First-principles data

Within r2SCAN meta-GGA, Au5Cu3 (P4/mmm) is found to have a lattice constant a of 2.869 angstrom, a lattice parameter c of 14.87 angstrom, a crystal density of 15.95 g/cm3, an average nearest-neighbor distance of 2.680 angstrom and a minimum interatomic distance of 2.677 angstrom.
Within PET-MAD-S 1.6+D3(BJ) (machine-learned potential), Mo4S5Se2Te (Pm) is found to have a lowest zone-center optical phonon frequency (negative if imaginary) of 76.79 1/cm.
Within HSE03, a (11-20)-oriented surface of MgZn4S3Te2 (R3m) (4.0 Å film) is found to have an E_vac − E_CBM of 2.85 eV.
Within HSE06 hybrid DFT, a (010)-oriented surface of BaZnP (C2/m) (12.5 Å film) is found to have a calculated lowest direct bandgap of 0.485 eV.
Within r²SCAN-L, Sr3PtIn3Sn2 (P-62m) is found to have a D(E) averaged from about 0.4 eV below to about 0.4 eV above E_F of 0.447 states/eV per atom.
The (100) surface of Ti3Ta (Imm2) (8.4 Å film) was studied in EAM (force field), where its E_surf equals 1.67 J m⁻².
Within r2SCAN meta-GGA, a (101)-oriented surface of ThAsS (P4/nmm) (14.3 Å film) is found to have an E_surf of 0.90 J m⁻².
Within r2SCAN meta-GGA, NbV6Mo2 (C2/m) is found to have a D(E) averaged from about 0.2 eV below to about 0.2 eV above E_F of 1.233 states/eV per atom.
MgSc2Ge2 (P4/mbm) was studied in r²SCAN+D3(BJ)-ATM, where its E_f equals -0.81 eV per atom.
Iodine replacing bromine (site 1 of 3) in CsInBr3 (P-1) (1 in 18) was studied in HSE06 hybrid DFT, where its calculated largest energy gap near the Fermi level equals 3.620 eV and its calculated E_gap (HOMO-LUMO) equals 3.620 eV.
Sc4Sb3Te (Cmmm) was studied in HSE06 hybrid DFT, where its D(E) averaged from about 0.4 eV below to about 0.4 eV above E_F equals 0.263 states/eV per atom.
Within SevenNet-0+D3(BJ) (machine-learned potential), As substituting for S (site 3 of 3) in ZrSn2S3Se3 (P3m1) (1 in 12) is found to have a substitution energy of 1.03 eV.
A (110)-oriented surface of Sc2PtPd (Fm-3m) (13.8 Å film) was studied in r²SCAN+SOC, where its workfunction equals 3.63 eV.
BaSr2La4O9 (R3) was studied in MACE-MPA-0 (machine-learned potential), where its atomic volume equals 19.2 Å³ per atom.
The (10-10) surface of AgGa3Al (P63mc) (10.2 Å film) was studied in HSE06 hybrid DFT, where its calculated energy band gap equals 0.00 eV.
Within SevenNet-0 (machine-learned potential), Y6Al2O (Fm-3m) is found to have a bulk modulus B_0 of 53 GPa.
BaSr2CrF8 (P-1) was studied in HISS, where its largest atomic spin magnetic moment equals 3.308 μB.
Within r2SCAN meta-GGA, WPd8 (I4/mmm) is found to have an atomic volume of 14.9 Å³ per atom.
Within HSE06 hybrid DFT, a (010)-oriented surface of Pb5Se4Te (Immm) (9.3 Å film) is found to have an E_vac − E_CBM of 3.56 eV.
Within HSE06 hybrid DFT, a (11-20)-oriented surface of LaRhCuZn (R3m) (4.3 Å film) is found to have a calculated energy band gap of 0.00 eV.
Within r²SCAN+rVV10, a (001)-oriented surface of NiBiSe (P213) (12.3 Å film) is found to have a workfunction of 4.48 eV.
A neutral vacancy on the cadmium sublattice in CsRbCdHgSb2 (P3m1) (24-atom cell) was studied in r2SCAN meta-GGA, where its calculated E_gap (HOMO-LUMO) equals 0.000 eV.
CaAuCuGe2 (I-4m2) was studied in mBEEF, where its D(E) averaged from about 0.2 eV below to about 0.2 eV above E_F equals 0.301 states/eV per atom.
Neutral interstitial rubidium in Rb3CoH6 (Fm-3m) (40-atom cell) was studied in GGA-PBEsol, where its maximum host-atom displacement equals 0.662 angstrom.
Within DFT-LDA, a neutral Ga vacancy (site 1 of 3) in InGa3P3As (R3m) (32-atom cell, from the pure elements) (remark: doubtful: it includes the strain energy of another functional's geometry) is found to have a ΔE_f of 2.37 eV.
Within GGA-PBEsol, MnNi4Si5Ge (Cm) is found to have an E_f of -0.25 eV per atom.
A neutral Sn vacancy (site 1 of 3) in BaSn5Te6 (C2/m) (36-atom cell, from the pure elements) was studied in HSE06 hybrid DFT (remark: doubtful: it includes the strain energy of another functional's geometry), where its ΔE_f equals 1.34 eV.
ZrRhGa (Amm2) was studied in HSE06 hybrid DFT, where its D(E) averaged from about 0.4 eV below to about 0.4 eV above E_F equals 0.484 states/eV per atom.
RuNi3Pt2 (Amm2) was studied in r2SCAN meta-GGA, where its E_f equals 0.02 eV per atom.
A (11-20)-oriented surface of FeCo3Pd2 (P3m1) (5.2 Å film) was studied in DFT-LDA (remark: doubtful: it includes the strain energy of another functional's geometry), where its E_surf equals 2.60 J m⁻².
Within optB88-vdW, a (10-10) film of Mg5Cu (about 9 Å thick ({11-20} on the underlying hexagonal axes), with Ag for the outermost Mg) (remark: doubtful) is found to have a workfunction of 4.24 eV.
Within PBE0, Cs3SnPSe7 (P-1) is found to have a calculated largest energy gap near the Fermi level of 3.059 eV and a calculated E_gap (HOMO-LUMO) of 3.059 eV. As measured, it has a band gap of 2.09 eV (triclinic).